First-principles data

Q: What does PBEsol on r2SCAN geometries give for the recoil ejection of HfBr from the surface of initially bare amorphous HfO2, then modified (O replaced by 2 Br: 0.8 per nm²) (kick along the outward normal to the group HfBr as a whole with ligands that it shared with its neighbours, which has 5 Hf-O and 1 Br-Hf bonds to the surface and whose Hf lies 1.65 Å below the highest atom, 1.19 nm² cell at 0 K) (remark: not checked against measurements; a learned potential made the glass)?
A: The frozen-fragment dissociation energy for loss of neutral HfBr is 20.59 eV.

Task: estimate the DFT (r2SCAN) result for the recoil ejection of H from the surface of clean Si(100)-p(2×2) buckled-dimer surface after addition of 1.7 H atoms per nm² (PKA: outermost H with 1 H–Si bond to the surface, direction: outward normal, cell: 1.18 nm², temperature: 0 K) (remark: this method missed its lab check on differences between elements' cohesive energies).
Answer: energy to remove a neutral H atom to infinity without relaxation 3.49 eV

Task: estimate the DFT (r2SCAN) result for the recoil ejection of AlF from the surface of aluminum (110) (clean starting surface, added fluorine coverage 6.7 nm⁻²) (kick along the outward normal to the group AlF as a whole with ligands that it shared with its neighbours, which has 7 Al-Al and 1 F-Al bonds to the surface and whose Al lies 3.85 Å below the highest atom, 0.90 nm² cell at 0 K) (remark: this method missed its lab check on differences between elements' cohesive energies).
Answer: frozen-fragment dissociation energy for loss of neutral AlF 4.17 eV

Q: What does PBEsol on r2SCAN geometries give for the recoil ejection of AlF from the surface of reconstructed amorphous Al₂O₃ with OH, then OH replaced by F at 5.4 per nm² (outward normal recoil of the whole AlF group, 2 Al-O and 2 Al-F bonds to the surface, Al 1.39 Å below the highest atom, 1.11 nm² cell at 0 K) (remark: not checked against measurements; a learned potential made the glass)?
A: The frozen-fragment dissociation energy for loss of neutral AlF is 12.01 eV.

Q: What does HSE06 on r2SCAN geometries give for the recoil ejection of SiF from the surface of rearranged form of amorphous SiO2 with F (kick along the outward normal to the group SiF as a whole, which has 3 Si-O bonds to the surface and whose Si lies 1.22 Å below the highest atom, 1.45 nm² cell at 0 K) (remark: not checked against measurements; a learned potential made the glass)?
A: The frozen-fragment dissociation energy for loss of neutral SiF is 16.18 eV.

Task: estimate the DFT (r2SCAN) result for the recoil ejection of MoF6S2 from the surface of monolayer MoS₂ with 5.7 F per nm² added (COM kick to MoF₆S₂ along the outward normal, 1 Mo-S bond to slab, group's Mo at depth 2.59 Å from topmost atom, A_cell = 1.40 nm², T = 0 K) (remark: not checked against measurements).
Answer: frozen-fragment dissociation energy for loss of neutral MoF₆S₂ 0.80 eV

Q: What does r2SCAN+rVV10 on r2SCAN geometries give for the recoil ejection of S from the surface of molybdenum (110) (clean starting surface, added sulfur coverage 14.3 nm⁻²) (PKA: outermost S with 1 S–Mo bond to the surface, direction: outward normal, cell: 0.84 nm², temperature: 0 K) (remark: the same calculation in r2SCAN missed its lab check on differences between elements' cohesive energies)?
A: The energy to remove a neutral S atom to infinity without relaxation is 4.78 eV.

Q: What does RPBE on r2SCAN geometries give for the recoil ejection of SiF2 from the surface of Si0.5Ge0.5(100)-(2×1), with one H on each dimer atom, then modified (H replaced by F: 4.9 per nm²) (kick along the outward normal to the group SiF2 as a whole, which has 2 Si-Si bonds to the surface and whose Si lies 3.01 Å below the highest atom, 1.22 nm² cell at 0 K) (remark: not checked against measurements)?
A: The frozen-fragment dissociation energy for loss of neutral SiF₂ is 2.87 eV.

Q: What does PBEsol on r2SCAN geometries give for the recoil ejection of H from the surface of (2×1) Ge(100) dimer surface with OH–dimer–H units, OH consistently on the same side of the row (PKA: outermost H with 1 H–O bond to the surface, direction: outward normal, cell: 1.28 nm², temperature: 0 K) (remark: the same calculation in r2SCAN missed its lab check on differences between elements' cohesive energies)?
A: The energy to remove a neutral H atom to infinity without relaxation is 4.72 eV.

Task: estimate the RPBE on r2SCAN geometries result for the recoil ejection of H from the surface of tungsten (110) (clean starting surface, added hydrogen coverage 7.1 nm⁻²) (topmost H, bonded to 3 W atoms of the slab, initial velocity along the outward normal, 0.85 nm² supercell, T = 0 K) (remark: the same calculation in r2SCAN missed its lab check on differences between elements' cohesive energies).
Answer: energy to remove a neutral H atom to infinity without relaxation 2.85 eV